Q: What does PBEsol+DMFT give for Co2S (cobalt sulfide) [Cmcm, #63] (at 4 GPa)?
A: The largest local d moment surviving at long times in the paramagnet is 0.299 Bohr magnetons, the max. instantaneous d moment is 1.491 Bohr magnetons and the mass enhancement factor is 1.608.

Task: estimate the PBEsol+DMFT result for intermetallic RuRhCo6 [Pmm2, #25].
Answer: largest local d moment surviving at long times in the paramagnet 0.783 Bohr magnetons, max. instantaneous d moment 1.634 Bohr magnetons and mass enhancement factor 2.007

Q: What does PBEsol+DMFT give for Zn2Cu2SSe3 [Cmmm, #65]?
A: The largest local d moment surviving at long times in the paramagnet is 0.020 Bohr magnetons, the max. instantaneous d moment is 0.452 Bohr magnetons and the mass enhancement factor is 1.011.

Task: estimate the PBEsol+DMFT result for YMn2C2 (yttrium manganese carbide) [I4/mmm, #139] (on the lattice of YMn2B2).
Answer: largest local d moment surviving at long times in the paramagnet 0.506 Bohr magnetons, max. instantaneous d moment 1.928 Bohr magnetons and mass enhancement factor 1.503

Q: What does PBEsol+DMFT give for intermetallic TiPt2Al5 [I4/mmm, #139]?
A: The largest local d moment surviving at long times in the paramagnet is 0.117 Bohr magnetons, the max. instantaneous d moment is 1.635 Bohr magnetons and the mass enhancement factor is 1.073.

Task: estimate the PBEsol+DMFT result for intermetallic PdFe4Co4Ni [P4mm, #99].
Answer: largest local d moment surviving at long times in the paramagnet 2.432 Bohr magnetons and max. instantaneous d moment 2.684 Bohr magnetons

Task: estimate the PBEsol+DMFT result for intermetallic Fe14CoIn [Cmmm, #65].
Answer: largest local d moment surviving at long times in the paramagnet 1.950 Bohr magnetons and max. instantaneous d moment 2.421 Bohr magnetons

Task: estimate the PBEsol+DMFT result for intermetallic Pd2Sn3 [P63/mmc, #194].
Answer: largest local d moment surviving at long times in the paramagnet 0.000 Bohr magnetons, max. instantaneous d moment 0.708 Bohr magnetons and mass enhancement factor 1.008